DFT results

Formula  Symmetry  Method  Remark  Result
NbTiZrN3  P3m1, trigonal  RPBE  doubtful: it includes the strain energy of another functional's geometry  E_form -1.48 eV atom⁻¹
Ta2LiNaO6  R3, rhombohedral  DFT (LDA)  -  atomic volume 11.0 Å3/atom